Calculated properties

At the r2SCAN meta-GGA level, ZnHfTe in P4/nmm shows a mean atomic volume of 24 A^3/atom.
At the HSE06 hybrid DFT level, ZrSnTe4 in Cmc21 shows a minimum vertical separation between the two lowest conduction bands near the CBM (HSE06, up to 5 eV) of 0.00 eV.
At the r2SCAN meta-GGA level, HfTi2N4 in Cmcm shows a mean atomic volume of 10 A^3/atom.
According to r2SCAN meta-GGA, the (10-1) facet of La6N5 in C2/m has an E_surf of 0.7 J m-2.
At the r2SCAN+D4 level, W2O3I2F2 in C2/m shows a net spin moment of 0.0 μB per atom.
At the r2SCAN+rVV10 level, HgBeTe2 in I-42d shows a bulk modulus B_0 of 52 GPa.
According to r2SCAN's bands fitted to HSE06's (with spin-orbit coupling), MgCdGe2P4 in I-4 has an E_g used (HSE06+SOC) of 2.13 eV.
According to r2SCAN meta-GGA, the (21-31) facet of LaMg4Cu in P-62m has an E_surf of 0.9 J m-2.
At the r2SCAN meta-GGA level, D011 NiAl3 shows a shear modulus G of 73 GPa and a modulus of elasticity of 184 GPa. Experimentally, it has a Young's modulus of 138 GPa (single crystal, whisker, along its axis, median).
According to r2SCAN+rVV10, Pb6Se5 in C2/m has a bulk modulus B_0 of 41 GPa.
According to r2SCAN meta-GGA, BaLa4Cu4FeO13 in P4/m has a net spin moment of 0.0 μB per atom.
According to r2SCAN+rVV10, ZnAlPS in Pmm2 has a bulk modulus B_0 of 83 GPa.
At the r2SCAN meta-GGA level, FeSb3O7 in P21 shows a largest atom-resolved magnetic moment of 3.78 μB, a magnetisation μ_0M of 0.00 T and a FM stabilisation energy against the most favourable competing order of -50 meV per magnetic atom.
According to phonons alone in r2SCAN, at 300 K, Sc2MgO in R-3m has an electron mean free path λ at 300 K (r2SCAN) of 4.6 nm.
According to DD-r2SCANH with spin-orbit coupling, SrBi2Ta2O9 in I4/mmm has a DD-r2SCANH minimum direct gap minus fundamental gap of 0.40 eV.
At the r2SCAN meta-GGA level, NaAlTi3O8 in Cm shows an aa component of the lattice thermal conductivity tensor at 300 K (BTE with r2SCAN force constants) of 4.74 W/m-K, a phonon thermal conductivity along b at 300 K from r²SCAN Boltzmann transport calculations of 6.30 W/m-K, a lattice thermal conductivity along the c axis at 300 K (BTE, r2SCAN) of 4.75 W/m-K, a phonon mean free path at 50% cumulative lattice thermal conductivity at 300 K (BTE, r2SCAN) of 21.0 nm, an isotope-pure κ_ph at T = 300 K, averaged over directions (BTE, r2SCAN) of 5.27 W/m-K and a relative weight of four-phonon processes in the scattering of heat-conducting phonons at 300 K (r2SCAN Boltzmann transport) of 10.8 %.